Simulation summary

According to HSE06+D3(BJ), ordered GaSe₀.₇₅S₀.₂₅ [P6₃mc, hexagonal] ((0001) biaxial strain, ε∥ = +2.4%, ε⊥ = 0) has a calculated VBM–CBM gap of 1.47 eV.